[r2SCAN] cubic Ni6Zn2C (space group Fm-3m, #225): volume = 10.5 Å³/atom
[r2SCAN] tetragonal Sc2Pd9Sb (space group P4/mmm, #123): electrons per atom (filled shells, Sc 3d) = 1.7, band centre from the Fermi level (filled shells, Sc 3d) = -2.66 eV, electrons per atom (filled shells, Pd 4d) = 9.3, band centre from the Fermi level (filled shells, Pd 4d) = -2.87 eV, electrons per atom (filled shells, Sb 5s) = 1.6, band centre from the Fermi level (filled shells, Sb 5s) = -9.90 eV
[r2SCAN] monoclinic Ni4PdN (space group C2/c, #15): states at the Fermi level per eV per atom of its element (Ni 3d) = 0.84, states at the Fermi level per eV per atom of its element (Pd 4d) = 0.89, states at the Fermi level per eV per atom of its element (N 2p) = 0.28
[HSE06] monoclinic CrAmO6 (space group C2, #5): theoretical band gap = 2.52 eV
[r2SCAN] orthorhombic Ca7In3N2 (space group Cmmm, #65): permittivity at 633 nm (ε1) = 5.8, permittivity at 633 nm (ε2) = 9.8
[r2SCAN] orthorhombic Sc5Rh6Zn (space group Immm, #71): unscreened plasma energy of free electrons = 4.07 eV, least unscreened plasma energy over polarisations = 3.74 eV, lowest plasmon = 11.71 eV, plasmonic quality −ε1/ε2 at 633 nm = 0.44, sunlight absorbed by an opaque piece = 41 %, daylight through a 10 nm film = 39 %
[HSE06] hexagonal TiSeS (space group P63mc, #186): theoretical band gap = 0.26 eV
[r2SCAN] tetragonal LaCu6Ge2 (space group P4/mmm, #123) (remark: metallic, and in good metals electrons carry most of the heat): bulk over shear modulus = 2.20, longitudinal sound speed = 4.75 km/s, transverse sound speed = 2.53 km/s, mean sound speed = 2.82 km/s, Debye temperature = 339 K, minimum lattice thermal conductivity = 0.89 W/(m K)